DFT results

MgYAuAg (F4̄3m), (110) surface plane, 4.9 Å thick layer
functional: HSE12+SOC
work function Φ: 3.27 eV

Tl₅BiTe₄, (110) thin film, around 9 Å in thickness, indices relative to the ordered structure's axes, outermost Tl exchanged for Rb
functional: PBEsol
⟨dNN⟩: 3.114 Å
thickness between the outermost atoms: 8.505 Å
first-neighbor distance from a substitutional site to the film's host atoms: 3.534 Å

Cu₅Sb (C2/m), Pb-for-Sb substitution (PbSb), 1 out of 6
functional: r2SCAN
ΔE_sub: 0.61 eV

Cu₂HgSiSTe₃ (Cm), Bi-for-Hg substitution (BiHg), 1 out of 4
functional: LDA
remark: doubtful: it includes the strain energy of another functional's geometry
ΔE_sub: 0.90 eV

Heusler TiCu₂Al, W-for-Cu substitution (WCu), 1 out of 16
functional: SOGGA
ΔE_sub: 1.21 eV

Ga2Se5 (I4/m), Sn substituting for Ga, 1 in 8
functional: MACE-MPA-0 (machine-learned potential)
ΔE_sub: 0.49 eV

BaTiF6 (R-3m), (11-20) surface, 14.8 Å film
functional: r2SCAN+D3(BJ)+SOC
remark: doubtful: it includes the strain energy of another functional's geometry
γ_surf: 0.36 J m⁻²

Ag₆Cu (I4/mmm), neutral Cu on the Ag site (CuAg) (site 2 of 3), 35-site supercell, μ_Cu at the Cu-rich limit
functional: r2SCAN
defect formation energy: 0.46 eV

RhIr₂Te₆ (C2/m)
functional: r2SCAN+SOC
density of states N(E) averaged over approximately EF ± 0.4 eV: 0.272 states/eV per atom

LaYN₂ (P4/mmm)
functional: WC
volume per atom: 16.3 Å3/atom

LaHBr2 (P63/mmc), sheet, 2 layers
functional: LDA
calculated lowest direct bandgap: 3.727 eV

CaNi₃Si₂ (P6/mmm), Zn-for-Si substitution (ZnSi), 1 out of 12
functional: r2SCAN+rVV10
density of states N(E) averaged over approximately EF ± 0.4 eV: 0.522 states/eV per atom

La₂In₃Al (Fmmm), Zr-for-La substitution (ZrLa) (14-fold site), 1 out of 12
functional: optB88-vdW
density of states N(E) averaged over approximately EF ± 0.4 eV: 0.527 states/eV per atom

In₄Al₂P₃SbAs₂ (R3)
functional: PET-OMAD-S (machine-learned potential)
formation energy: -0.22 eV/atom

Pd₂ZrSi₂ (I4/mmm)
functional: PET-OMat-S (machine-learned potential)
bulk modulus B: 158 GPa

Hf₄NbS₁₀ (C2/m), two-dimensional (2D) nanosheet, number of layers: 1
functional: rVV10
work function Φ: 5.55 eV

NaScP₂S₆ (Fdd2)
functional: GW (G0W0@r2SCAN)
calculated max. energy gap near EF: 4.595 eV
calculated HOMO-LUMO gap: 4.595 eV

monoclinic VTe₂ (C2/m)
functional: rVV10
magnetic moment per atom: 0.01 Bohr magnetons per atom

ZnBi₂F₈ (C2/m), (010) surface plane, 11.0 Å thick layer
functional: HSE06
ionization energy: 8.50 eV

KHI₂ (I4/mcm)
functional: r2SCAN
volume per atom: 34.9 Å3/atom

Mo2CoNi2Si4 (P-3m1), (11-20) surface, 7.5 Å film
functional: r2SCAN
⟨dNN⟩: 2.299 Å
vertical distance between the film's topmost and bottommost nuclei: 5.821 Å
minimum interatomic distance: 2.236 Å

Sr₂IrNi (R3m)
functional: BEEF-vdW
density of states N(E) averaged over approximately EF ± 0.4 eV: 1.201 states/eV per atom

SnGe₂ (Pmm2), Bi-for-Sn substitution (BiSn) (site 2 of 4), 1 out of 8
functional: optB88-vdW
density of states N(E) averaged over approximately EF ± 0.4 eV: 0.182 states/eV per atom

TaNi2Al5 (I4/mmm)
functional: PET-OMat-S (machine-learned potential)
Voigt–Reuss–Hill shear modulus: 75.71 GPa
Hill-averaged Young's modulus: 191.7 GPa
C11: 224.3 GPa
C12: 81.45 GPa
C13: 105.3 GPa
C33: 197.6 GPa